Computed values

Q: What does HSE06 give for lead replacing tin (6-fold site) in tetragonal Ru1 Sn3 Sr1 [I4mm] (on 1 of 15 sublattice sites)?
A: The energy of substitution is 0.38 eV.

Task: estimate the r2SCAN result for bromine replacing boron in AlB2-type ZrB2 (on 1 of 16 sublattice sites).
Answer: energy of substitution 8.49 eV

Q: What does PBEsol give for aluminum replacing platinum in tetragonal Ba4 Pd2 Pt1 [I-42d] (on 1 of 4 sublattice sites)?
A: The energy of substitution is 1.83 eV.

Q: What does MACE-MPA-0+D3(BJ) (machine-learned potential) give for magnesium replacing lithium (site 3 of 3) in monoclinic Li3 O4 Ta1 [P2/c] (on 1 of 12 sublattice sites)?
A: The energy of substitution is 0.22 eV.

Q: What does r2SCAN+SOC give for antimony replacing germanium (site 2 of 2) in tetragonal Ge5 S1 Y8 [I-4] (on 1 of 10 sublattice sites) (remark: doubtful: it includes the strain energy of another functional's geometry)?
A: The energy of substitution is -0.25 eV.

Task: estimate the PBEsol result for Mg substituting for Li in LiLa2AuO2Se2 [P-4m2] (1 in 4).
Answer: energy of substitution 1.36 eV

Task: estimate the r2SCAN result for tin replacing indium in Bi2Te3-type In2Te3 (on 1 of 14 sublattice sites) (remark: doubtful: it includes the strain energy of another functional's geometry).
Answer: energy of substitution 0.21 eV

Q: What does r2SCAN give for mercury replacing cadmium in tetragonal Cd1 Cu2 O4 [I41/a] (on 1 of 4 sublattice sites)?
A: The energy of substitution is 2.18 eV.

Q: What does WC give for silver replacing zinc in trigonal Ca1 O2 Zn1 [P3121] (on 1 of 9 sublattice sites) (remark: doubtful: it includes the strain energy of another functional's geometry)?
A: The energy of substitution is 3.56 eV.

Task: estimate the rev-vdW-DF2 result for bismuth replacing sulfur (site 4 of 4) in rhombohedral S4 Ta1 W1 [R3m] (on 1 of 16 sublattice sites) (remark: doubtful: it includes the strain energy of another functional's geometry).
Answer: energy of substitution 2.63 eV

Task: estimate the r2SCAN result for Cl substituting for F in ScF3 [Pm-3m] (1 in 24).
Answer: energy of substitution 2.87 eV

Q: What does r2SCAN give for iron replacing rhodium in cubic Nb1 Ni4 Rh1 [F-43m] (on 1 of 4 sublattice sites) (remark: doubtful: the cells may be in different spin or electronic states, so their differences needn't come from the stated change)?
A: The energy of substitution is 0.31 eV.